compound; system; method; remark; lower limit of log_10[R_uptake(Ru(0001))/R_uptake(SiO2)] at 150 °C; lower limit of log_10[R_uptake(Ru(0001))/R_uptake(SiO2)] at 250 °C; lower limit of log_10[R_uptake(Ru(0001))/R_uptake(SiO2)] at 350 °C; upper bound on log10 of the uptake-rate ratio, Ru(0001) to SiO2, at 150 °C; upper bound on log10 of the uptake-rate ratio, Ru(0001) to SiO2, at 250 °C; upper bound on log10 of the uptake-rate ratio, Ru(0001) to SiO2, at 350 °C
pristine Ru(0001) compared to a-SiO2 with a surface OH density of 4.1 per nm²; initial uptake of RuO4 with no inhibitor, precursor partial pressure 10 Pa; transition-state theory on r2SCAN+rVV10 (no better than guessing on published processes); "this method missed its lab check on sticking probabilities; first steps on ideal surfaces, not a film's selectivity; one patch of a glass that a learned potential made; the limits are for a further step that takes 1 s or no time; the slab has a lower form; this approach missed its lab check on selectivity; uptake on Ru(0001) may be too high"; 11.3; 10.0; 9.1; 23.4; 22.0; 21.1